Calculated properties

Sr3RhFeO6 (space group R-3c) | PBE+U | formation energy: -2.4 eV atom⁻¹
HfZr2Nb2C2N3 (space group No. 44), +2.4% uniaxial strain along [100] | MACE-MPA-0 (machine-learned potential) | E(ε) − E(0): 7.054 meV per atom | σ (uniaxial, tension positive): 7.896 GPa